DFT results

At the r²SCAN level, SrSbBiO6 in #149 (under uniaxial strain of +3% in the [11-20] direction) shows an a-axis lattice constant of 5.423 Å, a c-axis lattice parameter of 5.329 Å, a density of 6.166 g/cm³, a mean nearest-neighbour (NN) spacing of 2.077 Å, a shortest Bi–X distance (X in the first shell) of 2.107 Å and a largest Bi–ligand distance in the first coordination shell of 2.132 Å.
At the r²SCAN level, chalcopyrite CuGaSe2 (at p = 4 GPa) shows an a-axis lattice constant of 5.513 Å, a c-axis lattice parameter of 10.91 Å, a density of 5.830 g/cm³, a mean nearest-neighbour (NN) spacing of 2.372 Å, a shortest Ga–X distance (X in the first shell) of 2.395 Å and a largest Ga–ligand distance in the first coordination shell of 2.395 Å. As measured, CuGaSe2 (chalcopyrite, I-42d) at ambient pressure has a = 5.618, c = 11.01 Å (298 K) and a density of 5.56 g/cm³.